First-principles data

[transition-state theory on r²SCAN+rVV10 (no better than guessing on published processes)] bare Ru(0001) versus 4H-SiC(0001), with one OH on each top Si atom, initial uptake of bis(ethylcyclopentadienyl)ruthenium after the inhibitor aniline (100 Pa; a full layer wherever it stays), precursor partial pressure 10 Pa (remark: this method missed its lab check on sticking probabilities; first steps on ideal surfaces, not a film's selectivity; this approach missed its lab check on selectivity; uptake on Ru(0001) may be too high; uptake on hydroxylated SiC may be too high): log10 of the uptake rate ratio, Ru(0001) versus hydroxyl-terminated SiC, 150 °C = 31.0, log10 of the uptake rate ratio, Ru(0001) versus hydroxyl-terminated SiC, 250 °C = 26.3, log10 of the uptake rate ratio, Ru(0001) versus hydroxyl-terminated SiC, 350 °C = 23.0